| Compound | Case | Functional | Remark | Result |
|---|---|---|---|---|
| BAs (F-43m) with Ge on 1.56% of the As sites (5.7×10²⁰ cm⁻³) | periodic array of neutral dopants, at the undoped r2SCAN lattice, no spin-orbit coupling | r²SCAN | not checked against measurements | Fermi level below the valence band edge (undoped host with as many holes in rigid bands) 0.252 eV; density of states at the Fermi level (undoped host with as many holes in rigid bands) 3.5e+21 per eV per cm³ |
| InP:Hg (F-43m, N_Hg = 6.1×10²⁰ cm⁻³, 3.12% of In sites) | neutral dopants in a periodic supercell, lattice constants fixed at the undoped r2SCAN+rVV10 values, without SOC | TASK on r2SCAN geometries | not checked against measurements | Fermi level below the valence band edge (undoped host with as many holes in rigid bands) 0.183 eV; density of states at the Fermi level (undoped host with as many holes in rigid bands) 5.1e+21 per eV per cm³ |
| InSb (F-43m) with Be on 6.25% of the In sites (9.0×10²⁰ cm⁻³) | periodic array of neutral dopants, at the undoped r2SCAN+rVV10 lattice, no spin-orbit coupling | HSE06 on r2SCAN geometries | not checked against measurements | Fermi level below the valence band edge (undoped host with as many holes in rigid bands) 0.313 eV; density of states at the Fermi level (undoped host with as many holes in rigid bands) 4.7e+21 per eV per cm³ |
| AlSb:Ge (F-43m, N_Ge = 5.4×10²⁰ cm⁻³, 3.12% of Sb sites) | neutral dopants in a periodic supercell, lattice constants fixed at the undoped r2SCAN+rVV10 values, without SOC | LAK on r2SCAN geometries | not checked against measurements | Fermi level below the valence band edge (undoped host with as many holes in jellium) 0.180 eV |
| CdTe:P (F-43m, N_P = 9.0×10²⁰ cm⁻³, 6.25% of Te sites) | neutral dopants in a periodic supercell, lattice constants fixed at the undoped r2SCAN+rVV10 values, without SOC | HSE06 on r2SCAN geometries | not checked against measurements | Fermi level below the valence band edge (undoped host with as many holes in rigid bands) 0.206 eV; density of states at the Fermi level (undoped host with as many holes in rigid bands) 6.9e+21 per eV per cm³ |
| InAlP₂ in the P-4m2 structure with 6.25% substitution of Al by Cd (6.8×10²⁰ cm⁻³) | ordered alloy, periodically repeated neutral dopants, lattice constants fixed at the undoped r2SCAN values, no SOC | HSE06 on r2SCAN geometries | not checked against measurements | Fermi level below the valence band edge (undoped host with as many holes in rigid bands) 0.219 eV; density of states at the Fermi level (undoped host with as many holes in rigid bands) 6.5e+21 per eV per cm³ |
| diamond-structure Ge (Fd-3m) in which Zn replaces 0.781% of the atoms (N_Zn = 3.4×10²⁰ cm⁻³) | neutral dopants arranged periodically, fixed undoped r2SCAN cell, without spin-orbit interaction, Ec evaluated at L | r²SCAN | not checked against measurements | Fermi level below the valence band edge (undoped host with as many holes in rigid bands) 0.328 eV; density of states at the Fermi level (undoped host with as many holes in rigid bands) 3.4e+21 per eV per cm³ |
| AlSb:Zn (F-43m, N_Zn = 5.4×10²⁰ cm⁻³, 3.12% of Al sites) | neutral dopants in a periodic supercell, lattice constants fixed at the undoped r2SCAN+rVV10 values, without SOC | LAK on r2SCAN geometries | not checked against measurements | Fermi level below the valence band edge (undoped host with as many holes in rigid bands) 0.180 eV; density of states at the Fermi level (undoped host with as many holes in rigid bands) 4.5e+21 per eV per cm³ |
| Zn-doped GaAlAs₂ (P-4m2, 1.4×10²¹ cm⁻³, 12.5% of Al sites substituted) | ordered alloy, periodically repeated neutral dopants, lattice constants fixed at the undoped r2SCAN values, no SOC | TASK on r2SCAN geometries | not checked against measurements | Fermi level below the valence band edge 0.267 eV; Fermi level below the conduction band edge 2.167 eV |
| ZnTe:N (F-43m, N_N = 2.8×10²⁰ cm⁻³, 1.56% of Te sites) | neutral dopants in a periodic supercell, lattice constants fixed at the undoped r2SCAN+rVV10 values, without SOC | r²SCAN | not checked against measurements | Fermi level below the valence band edge (undoped host with as many holes in rigid bands) 0.102 eV; density of states at the Fermi level (undoped host with as many holes in rigid bands) 4.2e+21 per eV per cm³ |
| 2H-MoTe₂ (space group P63/mmc) with As replacing 1% of the Te atoms (2.6×10²⁰ cm⁻³) | layered bulk, neutral dopants in a periodic supercell, undoped r2SCAN+rVV10 lattice parameters, without SOC | TASK on r2SCAN+rVV10 geometries | not checked against measurements | Fermi level below the valence band edge (undoped host with as many holes in rigid bands) 0.090 eV; density of states at the Fermi level (undoped host with as many holes in rigid bands) 5.7e+21 per eV per cm³ |
| BAs:Mg (F-43m, N_Mg = 5.7×10²⁰ cm⁻³, 1.56% of B sites) | without spin-orbit coupling, periodic arrangement of neutral dopant atoms, undoped bulk r2SCAN cell dimensions | LAK on r2SCAN geometries | not checked against measurements | Fermi level below the valence band edge (undoped host with as many holes in jellium) 0.249 eV |
| CdTe (F-43m) with N on 6.25% of the Te sites (9.0×10²⁰ cm⁻³) | periodic array of neutral dopants, at the undoped r2SCAN+rVV10 lattice, no spin-orbit coupling | HSE06 on r2SCAN geometries | not checked against measurements | Fermi level below the valence band edge (undoped host with as many holes in jellium) 0.209 eV |
| InSb (F-43m) with Ge on 3.12% of the Sb sites (4.5×10²⁰ cm⁻³) | periodic array of neutral dopants, at the undoped r2SCAN+rVV10 lattice, no spin-orbit coupling | r²SCAN | not checked against measurements | Fermi level below the valence band edge (undoped host with as many holes in jellium) 0.199 eV |
| InP:Hg (F-43m, N_Hg = 3.1×10²⁰ cm⁻³, 1.56% of In sites) | neutral dopants in a periodic supercell, lattice constants fixed at the undoped r2SCAN+rVV10 values, without SOC | r²SCAN | not checked against measurements | Fermi level below the valence band edge 0.107 eV; Fermi level below the conduction band edge 1.121 eV |
| BP (F-43m) with a substitutional germanium concentration of 2.7×10²¹ cm⁻³ (6.25% of the phosphorus sublattice) | without spin-orbit coupling, periodic arrangement of neutral dopant atoms, undoped bulk r2SCAN cell dimensions | LAK on r2SCAN geometries | not checked against measurements | Fermi level below the valence band edge (undoped host with as many holes in jellium) 0.554 eV |
| 2H-MoSe₂ (space group P63/mmc) with P replacing 1% of the Se atoms (3.2×10²⁰ cm⁻³) | layered bulk, neutral dopants in a periodic supercell, undoped r2SCAN+rVV10 lattice parameters, without SOC | TASK on r2SCAN+rVV10 geometries | not checked against measurements | Fermi level below the valence band edge 0.141 eV; Fermi level below the conduction band edge 1.308 eV |
| InAlP₂ in the P-4m2 structure with 6.25% substitution of In by Cd (6.8×10²⁰ cm⁻³) | ordered alloy, periodically repeated neutral dopants, lattice constants fixed at the undoped r2SCAN values, no SOC | r²SCAN | not checked against measurements | Fermi level below the valence band edge (undoped host with as many holes in rigid bands) 0.213 eV; density of states at the Fermi level (undoped host with as many holes in rigid bands) 6.8e+21 per eV per cm³ |
| CdTe:As (F-43m, N_As = 9.0×10²⁰ cm⁻³, 6.25% of Te sites) | neutral dopants in a periodic supercell, lattice constants fixed at the undoped r2SCAN+rVV10 values, without SOC | LAK on r2SCAN geometries | not checked against measurements | Fermi level below the valence band edge 0.171 eV; Fermi level below the conduction band edge 1.485 eV |
| AlAs:Zn (F-43m, N_Zn = 3.4×10²⁰ cm⁻³, 1.56% of Al sites) | without spin-orbit coupling, periodic arrangement of neutral dopant atoms, undoped bulk r2SCAN cell dimensions | r²SCAN | not checked against measurements | Fermi level below the valence band edge 0.087 eV; Fermi level below the conduction band edge 1.846 eV |
| BP (F-43m) with a substitutional silicon concentration of 2.7×10²¹ cm⁻³ (6.25% of the phosphorus sublattice) | without spin-orbit coupling, periodic arrangement of neutral dopant atoms, undoped bulk r2SCAN cell dimensions | LAK on r2SCAN geometries | not checked against measurements | Fermi level below the valence band edge (undoped host with as many holes in rigid bands) 0.556 eV; density of states at the Fermi level (undoped host with as many holes in rigid bands) 7.8e+21 per eV per cm³ |
| InP (F-43m) with Mn on 3.12% of the In sites (6.1×10²⁰ cm⁻³) | periodic array of neutral dopants, at the undoped r2SCAN+rVV10 lattice, site symmetry -43m, no spin-orbit coupling | LAK on r2SCAN geometries | not checked against measurements | Fermi level below the valence band edge (undoped host with as many holes in jellium) 0.165 eV |
| GaAlAs2 (P-4m2) with Cd on 3.12% of the Al sites (3.4×10²⁰ cm⁻³) | ordered alloy, periodic array of neutral dopants, at the undoped r2SCAN lattice, no spin-orbit coupling | LAK on r2SCAN geometries | not checked against measurements | Fermi level below the valence band edge (undoped host with as many holes in jellium) 0.120 eV |
| Mg-doped GaAlAs₂ (P-4m2, 1.4×10²¹ cm⁻³, 12.5% of Al sites substituted) | ordered alloy, periodically repeated neutral dopants, lattice constants fixed at the undoped r2SCAN values, no SOC | LAK on r2SCAN geometries | not checked against measurements | Fermi level below the valence band edge (undoped host with as many holes in rigid bands) 0.285 eV; density of states at the Fermi level (undoped host with as many holes in rigid bands) 7.7e+21 per eV per cm³ |
| GaP:Cd (F-43m, N_Cd = 7.7×10²⁰ cm⁻³, 3.12% of Ga sites) | without spin-orbit coupling, periodic arrangement of neutral dopant atoms, undoped bulk r2SCAN cell dimensions | HSE06 on r2SCAN geometries | not checked against measurements | Fermi level below the valence band edge 0.204 eV; Fermi level below the conduction band edge 2.380 eV |
| GaAlAs2 (P-4m2) with Be on 12.5% of the Al sites (1.4×10²¹ cm⁻³) | ordered alloy, periodic array of neutral dopants, at the undoped r2SCAN lattice, no spin-orbit coupling | HSE06 on r2SCAN geometries | not checked against measurements | Fermi level below the valence band edge 0.298 eV; Fermi level below the conduction band edge 2.026 eV |